Calculated properties

Crystal & Symmetry & Functional & ω$_p$ [eV] & Fermi-surface rms average of v$_F$ [×10⁵ m/s] & ρλ [×10⁻¹⁶ Ω m²] & Smallest principal plasma frequency [eV] & Maximum plasma energy ħω_p [eV] & Electrical resistivity times electron mean free path (ρ·λ) for transport along the best axis [×10⁻¹⁶ Ω m²] \\
\hline
monoclinic Mg$_2$Pd$_3$Ga$_2$ & No. 12 & DFT (r2SCAN) & 5.77 & 8.69 & 13.5 & 4.92 & 6.49 & 11.1 \\